Simulation summary

We ran LAK ΔSCF on r2SCAN geometries on a Zn atom (with a share of the trapped electrons; neighbours O at 1.99, 2.02 and 2.03 Å; nearest metal In at 2.55 Å; 5.51 Å from the defect) at interstitial H (charge -1; as a hydroxyl; nearest metals Zn at 2.5 Å, Ga at 2.6 Å, Ga at 2.6 Å, Zn at 2.7 Å and In at 3.0 Å) in InGaZnO4 with an amorphous structure (remark: not checked against measurements; a learned potential made the glass; it may ionize in a larger cell; metals trap two of the electrons, and in HSE06 such forms are almost never as stable as charge +1; includes a lasting rearrangement of the glass; without the cell's charged background, about 0.2 eV higher per unit of positive charge) and found that its core-level Zn 2p binding-energy shift (relative to its element's mean in the defect-free film) is -0.11 eV.